DFT results

Q: What does r2SCAN meta-GGA give for a statistically disordered mixed crystal of Sc2S2.25Se0.75 (Fddd)?
A: The energy of mixing is 5.2 meV atom⁻¹, the ΔH_mix/[x(1 − x)] is 0.046 eV per shared site, the calculated density is 3.33 g cm⁻³ and the excess volume over the linear Vegard interpolation between end members is 0.0 %.

Q: What does r2SCAN meta-GGA give for hexagonal Ta3GaC2 (P63/mmc)?
A: The shortest Ta–C bond length is 2.19 Å and the shortest Ta–Ga bond length is 2.81 Å.

Task: estimate the r2SCAN meta-GGA result for the (111) surface plane of CsCl-type YAg (terminated by half a layer of Ag, with Y beneath).
Answer: mean of the two principal surface stresses (tension positive) 1.4 N/m

Task: estimate the HSE06 hybrid DFT result for an arsenic–boron defect pair (As_{Si}–B_{Si}) in alpha-quartz SiO2 (P3221) (remark: the host may rearrange around As_Si–B_Si(-2); shallow levels aren't counted).
Answer: most negative thermodynamically stable charge state -2 e